Compound	Space group	Case	Method	Remark	Result
TiGeTe6	C2/m	sheet, 2 layers	r2SCAN+D3(BJ)	-	mean distance to the nearest neighbour 2.782 Å; height between the outermost atoms 11.43 Å; mean spacing of the layers 6.922 Å
Al$_{3}$Ga$_{7}$	C2/m	(110) surface, d$_{slab}$ = 7.7 Å	r²SCAN	-	mean distance to the nearest neighbour 2.681 Å; distance between the film's outermost nuclei 7.240 Å; shortest distance between two atoms 2.492 Å
Sc3PTe	P21/m	(010) surface, 5.8 Å film	r²SCAN	-	mean distance to the nearest neighbour 2.695 Å; distance between the film's outermost nuclei 4.097 Å; shortest distance between two atoms 2.564 Å
IO$_{5}$Sr$_{2}$	C2	(001) surface, d$_{slab}$ = 11.3 Å	r²SCAN	-	mean distance to the nearest neighbour 2.047 Å; distance between the film's outermost nuclei 9.145 Å; shortest distance between two atoms 1.839 Å
AuCuRhZn	F$\bar{4}$3m	(110) surface, d$_{slab}$ = 8.5 Å	r²SCAN	-	mean distance to the nearest neighbour 2.578 Å; distance between the film's outermost nuclei 6.671 Å; shortest distance between two atoms 2.544 Å
cobalt monoxide	P6$_{3}$mc	(10$\bar{1}$0) surface, d$_{slab}$ = 11.7 Å	GGA-PBEsol	not the ground state; doubtful	mean distance to the nearest neighbour 1.864 Å; distance between the film's outermost nuclei 11.03 Å; shortest distance between two atoms 1.834 Å
AlTaTiW	F$\bar{4}$3m	(110) surface, d$_{slab}$ = 9.0 Å	r²SCAN	-	mean distance to the nearest neighbour 2.700 Å; distance between the film's outermost nuclei 6.819 Å; shortest distance between two atoms 2.618 Å
C$_{2}$MoV	P$\bar{3}$m1	(10$\bar{1}$0) surface, d$_{slab}$ = 7.4 Å	r²SCAN	-	mean distance to the nearest neighbour 2.065 Å; distance between the film's outermost nuclei 6.170 Å; shortest distance between two atoms 1.986 Å
hexagonal CsIrS₂(112̄0)	P6₃/mmc, hexagonal	5.6 Å thick	r²SCAN	-	mean distance to the nearest neighbour 2.600 Å; distance between the film's outermost nuclei 5.312 Å; shortest distance between two atoms 2.289 Å
AuCu4	I4/mmm	(110) surface, 7.7 Å film	r²SCAN	-	mean distance to the nearest neighbour 2.484 Å; distance between the film's outermost nuclei 6.126 Å; shortest distance between two atoms 2.428 Å
Cd$_{3}$K$_{2}$P$_{4}$Sn	Cm	(010) surface, d$_{slab}$ = 8.6 Å	r²SCAN	-	mean distance to the nearest neighbour 2.667 Å; distance between the film's outermost nuclei 6.961 Å; shortest distance between two atoms 2.462 Å
AlCa$_{4}$Ga$_{2}$	R$\bar{3}$m	(10$\bar{1}$1) surface, d$_{slab}$ = 8.7 Å	r²SCAN	-	mean distance to the nearest neighbour 3.034 Å; distance between the film's outermost nuclei 7.811 Å; shortest distance between two atoms 2.958 Å
NbRh$_{5}$Zr$_{6}$	Immm	(001) surface, d$_{slab}$ = 6.9 Å	r²SCAN	-	mean distance to the nearest neighbour 2.779 Å; distance between the film's outermost nuclei 4.682 Å; shortest distance between two atoms 2.679 Å
BiRuSb	P2$_{1}$/c	(010) surface, d$_{slab}$ = 6.8 Å	r²SCAN	-	mean distance to the nearest neighbour 2.611 Å; distance between the film's outermost nuclei 5.479 Å; shortest distance between two atoms 2.535 Å
Pd2Ag7	P-31m	(0001) surface, 20.8 Å film	r²SCAN	-	mean distance to the nearest neighbour 2.839 Å; distance between the film's outermost nuclei 18.61 Å; shortest distance between two atoms 2.832 Å
Ga$_{2}$SeTe	P6$_{3}$mc	2D slab, 1 ML	HSE06+D3	-	mean distance to the nearest neighbour 2.509 Å; height between the outermost atoms 4.859 Å; lattice constant a 3.923 Å
Hf2CBi	P63/mmc	(11-20) surface, 8.5 Å film	r²SCAN	-	mean distance to the nearest neighbour 2.409 Å; distance between the film's outermost nuclei 7.848 Å; shortest distance between two atoms 2.172 Å
Pd2PtGe2	Cmc21	(100) surface, 7.6 Å film	r²SCAN	-	mean distance to the nearest neighbour 2.439 Å; distance between the film's outermost nuclei 5.921 Å; shortest distance between two atoms 2.410 Å
RhAsS	P213	(001) surface, 14.4 Å film	HSE	-	mean distance to the nearest neighbour 2.302 Å; distance between the film's outermost nuclei 12.83 Å; shortest distance between two atoms 2.228 Å
SrAuAg	P-6m2	(11-20) surface, 9.4 Å film	r²SCAN	-	mean distance to the nearest neighbour 2.907 Å; distance between the film's outermost nuclei 7.304 Å; shortest distance between two atoms 2.707 Å
BeSb$_{2}$Sn	I$\bar{4}$2d	(110) surface, d$_{slab}$ = 19.2 Å	r²SCAN	-	mean distance to the nearest neighbour 2.543 Å; distance between the film's outermost nuclei 17.83 Å; shortest distance between two atoms 2.408 Å
InNb$_{3}$	P4/mmm	(110) surface, d$_{slab}$ = 4.8 Å	r²SCAN	-	mean distance to the nearest neighbour 2.726 Å; distance between the film's outermost nuclei 3.509 Å; shortest distance between two atoms 2.621 Å
copper germanide	Pm$\bar{3}$m	(311) surface, d$_{slab}$ = 11.0 Å	r²SCAN	-	mean distance to the nearest neighbour 2.483 Å; distance between the film's outermost nuclei 9.828 Å; shortest distance between two atoms 2.405 Å
AlInPd$_{2}$	-	(110) surface slab, approximately 9 Å thick, with Zn on the outermost Al sites	GGA-PBEsol	-	mean distance to the nearest neighbour 2.600 Å; height between the outermost atoms 6.876 Å; distance from a replaced site to the nearest atom of the rest of the film 2.653 Å